Computed values

RbSb(CO3)F2 (space group P1) | G0W0@r2SCAN | least direct gap by G0W0 from r2SCAN 7.32 eV | excess of the least direct gap over the band gap by G0W0 from r2SCAN 0.10 eV